Simulation summary

compound, space group, case, functional, remark, ⁷³Ge principal hyperfine coupling constant of smallest magnitude [MHz], "principal HFCC A(⁷³Ge), intermediate in magnitude [MHz]", principal component of A(⁷³Ge) with the largest absolute value [MHz]
2H-aluminum nitride, -, "Be_Al-Ge_Al, charge -1, spin 1/2, about Cs symmetry, nucleus: Ge with 4 N at 1.95 to 2.00 Å, part of the defect and with the most spin", HSE06, this charge is never the stable one; the isotropic part lacks core polarization, -486, -487, -513
diamond-cubic germanium, "Fd-3m, No. 227", "Ta_Ge, at the measured lattice, charge -1, spin 1, about Td symmetry, nucleus: Ge with 4 Ge at 2.44 to 2.45 Å, 6.19 Å from the atom with the most spin, mean of 12 alike", HSE06, the isotropic part lacks core polarization, -0.32, -0.34, -0.52
α-quartz silicon dioxide, -, "Ge_Si-S_O, charge +1, spin 1/2, about C1 symmetry, nucleus: Ge with 3 O at 1.70 to 1.72 Å and 1 S at 2.25 Å, part of the defect, 2.25 Å from the atom with the most spin", HSE06, the isotropic part lacks core polarization, 9.75, 9.92, 11.4
cubic yttria, "Ia-3, No. 206", "Ge_Y-Ge_Y, charge +1, spin 1/2, on the Y site with 6 O at a mean 2.28 Å and the Y site with 6 O at a mean 2.28 Å, about C1 symmetry, nucleus: Ge with 4 O at 1.77 to 1.81 Å, part of the defect, 3.89 Å from the atom with the most spin", HSE06, this charge is never the stable one; the isotropic part lacks core polarization, -0.80, -0.87, -1.04
alpha-quartz GeO2, P3121, "Hf on Ge's site next to P on Ge's site, charge 0, spin 1/2, about C1 symmetry, nucleus: Ge with 4 O at 1.73 to 1.75 Å, 3.2 Å from the atom with the most spin", HSE06, this charge is never the stable one; the isotropic part lacks core polarization, -31.1, -31.1, -34.5